We ran r2SCAN+rVV10//rev-vdW-DF2 on the reaction Ru(chd)(CO)3* → Ru(CO)3* + chd* on Ru(0001) precovered with 5.0 O per nm² (1.59 nm² cell, chd: 1,3-cyclohexadiene) (remark: the same calculation in rev-vdW-DF2 missed its lab check on clean surfaces' barriers; the path may rise further; any barrier to entering the layer is left out; only an estimate, as no saddle converged) and found that its energy of the transition state relative to the gas-phase reactant is -0.37 eV.

When HCOOH(a) → HCO(a) + OH(a) on bromine-precovered molybdenum (110) at 5.3 Br nm⁻² (supercell area of 1.12 nm²) is calculated with optB88-vdW//rev-vdW-DF2 (remark: the same calculation in rev-vdW-DF2 missed its lab check on clean surfaces' barriers; the layer rearranges into a higher form than its reference, and a lower one may exist; any barrier to entering the layer is left out), the energy of the transition state relative to the gas-phase reactant is -0.78 eV.